Within ωB97M-V/SMD//B3LYP-D4 with no outer waters, the aqueous species Ga(C<sub>7</sub>H<sub>5</sub>O<sub>2</sub>)(H<sub>2</sub>O)<sub>5</sub>²⁺ (octahedral, singlet, ligand bound by 1 carboxyl O; ligand, in any protonation state: benzoate) is found to have an IAO net charge q(Ga) of 1.40 e, an intrinsic atomic orbital charge on the benzoate ligand of -0.52 e, a mean net charge per inner-sphere water molecule in the intrinsic atomic orbital basis of 0.23 e and a charge of the most positive hydrogen atom in the intrinsic atomic orbital basis of 0.455 e.

Within ωB97M-V/SMD//B3LYP-D4 with no outer waters, the aqueous species Ga(HS)(H<sub>2</sub>O)<sub>5</sub>²⁺ (octahedral, singlet; ligand, in any protonation state: sulfide) is found to have an IAO net charge q(Ga) of 1.17 e, an intrinsic atomic orbital (IAO) charge of the HS ligand of -0.33 e, a mean net charge per inner-sphere water molecule in the intrinsic atomic orbital basis of 0.23 e and a charge of the most positive hydrogen atom in the intrinsic atomic orbital basis of 0.450 e.

Within ωB97M-V/SMD//B3LYP-D4 with no outer waters, [Ga(H<sub>2</sub>O)<sub>6</sub>]³⁺ in aqueous solution (geometry: octahedral, multiplicity: 1) is found to have an IAO net charge q(Ga) of 1.45 e, a mean net charge per inner-sphere water molecule in the intrinsic atomic orbital basis of 0.26 e and a charge of the most positive hydrogen atom in the intrinsic atomic orbital basis of 0.459 e.